Calculated properties

HgZn2Se2Te (No. 156), (11-20)-oriented surface, thickness t = 8.4 Å by HISS (remark: doubtful: it includes the strain energy of another functional's geometry) -> E_surf 0.25 J m-2
Tl2ZnSnSe4 (No. 121), (100)-oriented surface, thickness t = 8.0 Å by PET-OMat-S (machine-learned potential) -> E_surf 0.10 J m-2
Hf5ZrRu6 (No. 65), (010)-oriented surface, thickness t = 6.8 Å by GGA-PBEsol -> E_surf 2.59 J m-2
Y2PdAs2 (No. 186), (11-20)-oriented surface, thickness t = 4.2 Å by GGA-PBEsol -> E_surf 1.24 J m-2
CaLa4Au5 (No. 123), (101)-oriented surface, thickness t = 10.8 Å by PET-OMAD-S (machine-learned potential) -> E_surf 1.00 J m-2
Nb8Ir (No. 139), (100)-oriented surface, thickness t = 4.8 Å by r²SCAN -> E_surf 2.80 J m-2
La6AgGa (I4/mmm), (100) surface, 10.6 Å film by HSE (remark: doubtful: it includes the strain energy of another functional's geometry) -> E_surf 0.69 J m-2
Sn2MnTe4 (C2/m), (100) surface, 13.5 Å film by HSE (remark: doubtful: it includes the strain energy of another functional's geometry) -> E_surf 0.21 J m-2
Ti5Te4 (No. 87), (101)-oriented surface, thickness t = 13.8 Å by PET-OMat-S (machine-learned potential) -> E_surf 1.01 J m-2
HfTiZnGa (No. 119), (100)-oriented surface, thickness t = 4.1 Å by LDA (remark: doubtful: it includes the strain energy of another functional's geometry) -> E_surf 1.95 J m-2
LaScSe2 (No. 166), (11-20)-oriented surface, thickness t = 7.9 Å by GGA-PBEsol -> E_surf 0.95 J m-2
NiAu2Sb6 (P-31m), (11-20) surface, 10.2 Å film by PET-OMat-S (machine-learned potential) -> E_surf 0.50 J m-2